First-principles data

Formula, Symmetry, System, Functional, Result
TiFeAs, "Pnma, orthorhombic", -, r2SCAN, nearest neighbours (Fe–As) 2.42 Å; nearest neighbours (Ti–As) 2.59 Å
FePt3Zn, "C2/c, monoclinic", -, r2SCAN, states at the Fermi level 0.46 per eV per atom
CaRh2P2, "P3221, trigonal", -, r2SCAN, gap slope with pressure 10.5 meV/GPa; computed gap slope with log volume -1.37 eV; computed least direct gap slope with log volume -0.62 eV; hydrostatic bulk modulus 130 GPa
Na2PbPuSe4, "P2/m, monoclinic", -, r2SCAN+rVV10, "electrons per atom (filled shells, Se 4p) 4.7; band centre from the valence band top (filled shells, Se 4p) -2.03 eV"
V2Mo, Fmmm, -, r2SCAN, quadrupole coupling size (Mo) 1.37 MHz; highest NQR line (Mo) 0.408 MHz
ZrVSn, "P4/nmm, tetragonal", -, r2SCAN, field gradient Vzz (Zr) -2.24 ×10²¹ V/m²; field gradient's asymmetry (Zr) 0.00; quadrupole coupling size (Zr) 9.53 MHz; highest NQR line (Zr) 2.86 MHz; field gradient Vzz (V) -0.95 ×10²¹ V/m²; field gradient's asymmetry (V) 0.00
Nb6W5Mn, Immm, -, r2SCAN, mean Bader charge (Nb) 0.67 e; mean Bader charge (W) -0.76 e; mean Bader charge (Mn) -0.21 e
SrCa2MgAg4, R-3m, -, r2SCAN, interband ε2 (0.5 eV) 92; interband ε2 (0.75 eV) 57; interband ε2 (1 eV) 35; interband ε2 (1.25 eV) 22; interband ε2 (1.5 eV) 16; interband ε2 (2 eV) 10
Ba2Pd6InAs, "R-3m, rhombohedral", -, r2SCAN, resistivity times mean free path along worst axis 220 ×10⁻¹⁶ Ω m²
In4SnTe7, "Pmn21, orthorhombic", -, r2SCAN+rVV10, electron mass (along b) 0.27 m_e; electron mass (along a) 0.63 m_e; electron mass (along c) 1.1 m_e
C14H10BrN3, "Cc, monoclinic", -, HSE06, computed least direct gap 2.55 eV; computed band gap with spin-orbit coupling 2.55 eV
LaYNi2Al4, "Amm2, orthorhombic", -, r2SCAN, colour CIELAB (L*) 78; colour CIELAB (a*) 0.00; colour CIELAB (b*) 4; colour CIELAB (C*) 4
Ag3Zn4, "P63/m, hexagonal", -, r2SCAN, field gradient Vzz (Ag) -1.31 ×10²¹ V/m²; field gradient's asymmetry (Ag) 0.81
PbMn2SnO8, "Cmmm, orthorhombic", -, r2SCAN+U, electron mass (along a) 0.29 m_e; electron mass (along b) 0.44 m_e; electron mass (along c) 0.56 m_e
Ca2PtCu2, "Immm, orthorhombic", -, r2SCAN, resistivity times mean free path along worst axis 20.3 ×10⁻¹⁶ Ω m²
cubic Laves phase NdIr2, -, 193Ir Mössbauer spectroscopy, r2SCAN, isomer shift against Ir metal (Ir) 1.01 mm/s
tetragonal Rh2MnSb, -, -, r2SCAN, states at the Fermi level per eV per atom of its element (Rh 4d) 0.32; states at the Fermi level per eV per atom of its element (Mn 3d) 0.23; states at the Fermi level per eV per atom of its element (Sb 5s) 0.029; states at the Fermi level per eV per atom of its element (Sb 5p) 0.25
LaCo5Si3, "Cmcm, orthorhombic", -, r2SCAN, mean Bader basin volume (La) 20.5 Å³; mean Bader basin volume (Co) 12.8 Å³; mean Bader basin volume (Si) 13.9 Å³
Nb3Ni6Al2, "Im-3m, cubic", -, r2SCAN, mean Bader charge (Nb) 0.78 e; mean Bader charge (Ni) -0.93 e; mean Bader charge (Al) 1.63 e
BaMn2TiSi2O10, "P21/m, monoclinic", -, r2SCAN+U, electron density of states mass 3.3 m_e; effective density of conduction states at 300 K 1.5e+20 per cm³; distance to the next conduction band of its spin 0.69 eV; distance to the conduction bottom of the other spin 2.81 eV; hole mass 5.8 m_e; hole density of states mass 6.4 m_e
Ca2YAg2Al7, "R-3m, rhombohedral", -, r2SCAN, reflectance (450 nm) 62 %; reflectance (550 nm) 58 %; reflectance (633 nm) 57 %; reflectance (650 nm) 57 %
Li2BeSiTe4, "I-4, tetragonal", -, r2SCAN+rVV10, bulk over shear modulus 2.17; longitudinal sound speed 3.60 km/s; transverse sound speed 1.92 km/s; mean sound speed 2.15 km/s; Debye temperature 213 K; minimum lattice thermal conductivity 0.46 W/(m K)
RaBi2O6, P-31m, -, r2SCAN shifted to the HSE06 gap, refractive index at 589 nm (across c) 2.11; refractive index at 589 nm (along c) 2.05
MgPt9Ga2, P4/mmm, -, r2SCAN, formation energy -0.5 eV/atom